DFT results

We ran RPBE//rev-vdW-DF2 on HCOOH* → COOH* + H* on Mo(321) already carrying 9.0 × 10¹⁴ CO/cm² (A = 1.11 nm²) (remark: the layer rearranges into a higher form than its reference, and a lower one may exist; the layer has a lower arrangement that the search missed; the search may have missed a lower arrangement of the layer) and found that its reverse reaction barrier with respect to separately adsorbed products is 0.70 eV. When Si$_{3}$H$_{8}$(ad) → SiH$_{3}$SiH$_{2}$SiH$_{2}$(ad) + H(ad) on RuSi(110) (CsCl prototype, Ru/Si-terminated) with TMM precoverage 2.1 nm⁻² (0.97 nm² cell, tmm: trimethylenemethane) is calculated with rev-vdW-DF2 (remark: this method missed its lab check on clean surfaces' barriers; the surface itself rearranges; an adsorbate has partly split), the reverse reaction barrier with respect to separately adsorbed products is 1.36 eV. We ran RPBE//rev-vdW-DF2 on the surface reaction HCOOH_ads → CHOH_ads + O_ads on Ru(10$\bar{1}$5) with 8.9 × 10¹⁴ cm⁻² of preadsorbed O (A = 1.35 nm²) (remark: the layer rearranges into a higher form than its reference, and a lower one may exist; the barrier may be too high, as the path starts above the reactants' lowest state; the search may have missed a lower arrangement of the layer) and found that its reverse reaction barrier with respect to separately adsorbed products is 0.42 eV.